DFT results

Formula  Symmetry  Theory  Density [g/cm³]  Energy above competing phases [meV/atom]  Cohesive energy [eV/atom]
CaSnSe2  Imma  r2SCAN+rVV10  4.96  33  4.15